Computed values

crystal, symmetry, functional, result, experiment
SrGe(BO3)2, R-3, the RPA on formation and cohesion (on r²SCAN's orbitals), atomisation energy per atom within the random phase approximation (RPA) 5.77 eV per atom; formation energy E_f at the RPA level -2.635 eV per atom, -
hexagonal Mg-Ga compound MgGa2, "P63/mmc, #194", the RPA on formation and cohesion (on r²SCAN's orbitals), atomisation energy per atom within the random phase approximation (RPA) 2.41 eV per atom; formation energy E_f at the RPA level -0.135 eV per atom, "MgGa2 (phase not stated): formation enthalpy = -0.09575 eV/atom (derived from measured fusion and liquid mixing enthalpies, fusion and mixing calorimetry)"
Sr(SCN)2, C2/c, the RPA on formation and cohesion (on r²SCAN's orbitals), atomisation energy per atom within the random phase approximation (RPA) 4.94 eV per atom; formation energy E_f at the RPA level -0.54 eV per atom, -
orthorhombic barium calcium oxide (Ba3CaO4), "Amm2, #38", the RPA on formation and cohesion (on r²SCAN's orbitals), atomisation energy per atom within the random phase approximation (RPA) 4.90 eV per atom; formation energy E_f at the RPA level -2.80 eV per atom, -
monoclinic Pt-In compound Pt11In5, "P2/m, #10", the RPA on formation and cohesion (on r²SCAN's orbitals), atomisation energy per atom within the random phase approximation (RPA) 5.09 eV per atom, -
SrAl2S4, Cccm, the RPA on formation and cohesion (on r²SCAN's orbitals), atomisation energy per atom within the random phase approximation (RPA) 4.46 eV per atom; formation energy E_f at the RPA level -1.76 eV per atom, -
hexagonal chromium gallium carbide (Cr2GaC), "P63/mmc, #194", the RPA on formation and cohesion (on r²SCAN's orbitals), atomisation energy per atom within the random phase approximation (RPA) 4.40 eV per atom; formation energy E_f at the RPA level -0.131 eV per atom, -
monoclinic scandium titanium oxide (Sc2Ti2O7), "C2/m, #12", the RPA on formation and cohesion (on r²SCAN's orbitals), atomisation energy per atom within the random phase approximation (RPA) 6.59 eV per atom, -
tetragonal Ca5TeS4, "I4/mmm, #139", the RPA on formation and cohesion (on r²SCAN's orbitals), atomisation energy per atom within the random phase approximation (RPA) 4.37 eV per atom; formation energy E_f at the RPA level -2.27 eV per atom, -
tetragonal Si2BP, "I-42d, #122", the RPA on formation and cohesion (on r²SCAN's orbitals), atomisation energy per atom within the random phase approximation (RPA) 4.68 eV per atom; formation energy E_f at the RPA level -0.22 eV per atom, -
tetragonal strontium niobium oxide (Sr2Nb5O9), "P4/mmm, #123", the RPA on formation and cohesion (on r²SCAN's orbitals), atomisation energy per atom within the random phase approximation (RPA) 6.47 eV per atom; formation energy E_f at the RPA level -2.72 eV per atom, -
rhombohedral titanium tungsten carbide (Ti3WC4), "R-3m, #166", the RPA on formation and cohesion (on r²SCAN's orbitals), atomisation energy per atom within the random phase approximation (RPA) 7.05 eV per atom, -
orthorhombic Mg5TeSe4, "Immm, #71", the RPA on formation and cohesion (on r²SCAN's orbitals), atomisation energy per atom within the random phase approximation (RPA) 3.26 eV per atom; formation energy E_f at the RPA level -1.41 eV per atom, -
hexagonal yttrium rhodium germanide (Y2Rh12Ge7), "P-6, #174", the RPA on formation and cohesion (on r²SCAN's orbitals), atomisation energy per atom within the random phase approximation (RPA) 5.65 eV per atom; formation energy E_f at the RPA level -0.721 eV per atom, -
Ba5Hg, C2/m, the RPA on formation and cohesion (on r²SCAN's orbitals), atomisation energy per atom within the random phase approximation (RPA) 1.72 eV per atom; formation energy E_f at the RPA level -0.154 eV per atom, -
kagome FeSn, -, the RPA on formation and cohesion (on r²SCAN's orbitals), atomisation energy per atom within the random phase approximation (RPA) 3.80 eV per atom, -
orthorhombic HfP2S6, "Fdd2, #43", the RPA on formation and cohesion (on r²SCAN's orbitals), atomisation energy per atom within the random phase approximation (RPA) 4.01 eV per atom; formation energy E_f at the RPA level -0.74 eV per atom, -
cubic Hf-Mn-Ni compound HfMnNi4, "F-43m, #216", the RPA on formation and cohesion (on r²SCAN's orbitals), atomisation energy per atom within the random phase approximation (RPA) 4.67 eV per atom, -
tetragonal NaLi3(NH2)4, "I-4, #82", the RPA on formation and cohesion (on r²SCAN's orbitals), atomisation energy per atom within the random phase approximation (RPA) 3.16 eV per atom; formation energy E_f at the RPA level -0.473 eV per atom, -
wolframite-type GaTaO4, "P2/c, #13", the RPA on formation and cohesion (on r²SCAN's orbitals), atomisation energy per atom within the random phase approximation (RPA) 6.10 eV per atom; formation energy E_f at the RPA level -2.67 eV per atom, -
orthorhombic Nb-Rh compound NbRh5, "Cmmm, #65", the RPA on formation and cohesion (on r²SCAN's orbitals), atomisation energy per atom within the random phase approximation (RPA) 6.22 eV per atom; formation energy E_f at the RPA level -0.35 eV per atom, -
CaHg8, I4/mmm, the RPA on formation and cohesion (on r²SCAN's orbitals), atomisation energy per atom within the random phase approximation (RPA) 0.75 eV per atom; formation energy E_f at the RPA level -0.22 eV per atom, -
cubic lithium yttrium sulfide (LiY6S8), "Fm-3m, #225", the RPA on formation and cohesion (on r²SCAN's orbitals), atomisation energy per atom within the random phase approximation (RPA) 5.52 eV per atom; formation energy E_f at the RPA level -2.26 eV per atom, -
HfBi, Cmcm, the RPA on formation and cohesion (on r²SCAN's orbitals), atomisation energy per atom within the random phase approximation (RPA) 4.71 eV per atom; formation energy E_f at the RPA level -0.27 eV per atom, -
tetragonal thallium mercury tin selenide (Tl2HgSnSe4), "I-42m, #121", the RPA on formation and cohesion (on r²SCAN's orbitals), atomisation energy per atom within the random phase approximation (RPA) 2.65 eV per atom, -
trigonal manganese cobalt silicide (Mn2Co3Si), "P-3m1, #164", the RPA on formation and cohesion (on r²SCAN's orbitals), atomisation energy per atom within the random phase approximation (RPA) 3.91 eV per atom, -
Ti3InC2 MAX phase, -, the RPA on formation and cohesion (on r²SCAN's orbitals), atomisation energy per atom within the random phase approximation (RPA) 5.89 eV per atom, -
monoclinic LiSrB3S6, "Cc, #9", the RPA on formation and cohesion (on r²SCAN's orbitals), atomisation energy per atom within the random phase approximation (RPA) 4.35 eV per atom; formation energy E_f at the RPA level -1.07 eV per atom, -
orthorhombic Sc-In compound Sc3In5, "Cmmm, #65", the RPA on formation and cohesion (on r²SCAN's orbitals), atomisation energy per atom within the random phase approximation (RPA) 3.42 eV per atom, -
hexagonal Sr-Pd compound SrPd5, "P6/mmm, #191", the RPA on formation and cohesion (on r²SCAN's orbitals), atomisation energy per atom within the random phase approximation (RPA) 3.59 eV per atom; formation energy E_f at the RPA level -0.356 eV per atom, -
Ni3In, Pm-3m, the RPA on formation and cohesion (on r²SCAN's orbitals), atomisation energy per atom within the random phase approximation (RPA) 3.89 eV per atom, -
orthorhombic Sr2OI2, "Ibam, #72", the RPA on formation and cohesion (on r²SCAN's orbitals), atomisation energy per atom within the random phase approximation (RPA) 4.00 eV per atom; formation energy E_f at the RPA level -2.42 eV per atom, -